Calculated properties

Crystal & Symmetry & Functional & Calculated Eg [eV] \\
\hline
BeSi4O9 & C2 & HSE06 hybrid DFT & 7.7 \\
Ca5K2S2 & P-3m1 & HSE06 hybrid DFT & 0.0 \\
LuGaF6 & R-3 & HSE06 hybrid DFT & 9.0 \\
SrAs2O6 & P63/mcm & HSE06 hybrid DFT & 5.7 \\
Ca2Si3O8 & P21/c & HSE06 hybrid DFT & 6.0 \\
CaHg2Cd2O5HCl & P63mc & HSE06+D3 & 2.2 \\
Cs8Hf2Zr2Ti11GeO35Te & P1 & G0W0 with spin-orbit coupling & 4.5 \\
Bi3SbTe6 & R-3m & r2SCAN+rVV10 & 0.6 \\